Computed values

| Crystal | Symmetry | System | Method | Remark | Result |
|---|---|---|---|---|---|
| SrAg$_{2}$Ge$_{2}$ (strontium silver germanide) | #139 | (001) facet, terminated by half a layer of Ag over Ge | r²SCAN | - | work function 4.1 eV |
| NbNiB (niobium nickel boride) | #63 | diffusion of interstitial boron, path: the easiest that leads in all three directions | r2SCAN on a learned potential's paths | - | migration energy for three-dimensional diffusion 5.48 eV |
| Hf$_{2}$Pt$_{2}$InSb (hafnium platinum indium antimonide) | #122 | (001) facet, terminated by 2 Pt over Hf$_{2}$InSb, from the bulk band edges | r²SCAN | - | ionisation energy 5.0 eV |
| trinickel silicide (Ni$_{3}$Si) | #221 | dilute boron on the silicon site | r²SCAN | with a chemical potential of -1.75 eV for the replaced atom | enthalpy of dissolution of the solute from its elemental form 0.66 eV |
| CuMg9O10 | C2/m | (30-1) surface, ending in CuMg9O10 over CuMg9O10, from the bulk band edges | HSE06 | - | E$_{vac}$ − E$_{CBM}$ 2.0 eV |
| Pd-Au-Bi compound PdAuBi$_{2}$ | #164 | (0001) facet, terminated by half a layer of Au over Bi | r²SCAN | - | surface energy σ 0.8 J m-2 |
| Ba$_{2}$SeS | #166 | hydrogen interstitial | DD-RSH-CAM | - | (+/-) charge transition level above the VBM 2.41 eV; (+/-) charge transition level below the CBM 1.18 eV |
| Zn$_{8}$Se$_{7}$S | #216 | sulfur antisite on the zinc site, crystallographic site 16e at (0.62, 0.62, 0.62), synthesis conditions most favoring the defect | r2SCAN with HSE06 band edges | further charges may be stable | formation energy with the Fermi level at midgap 2.29 eV |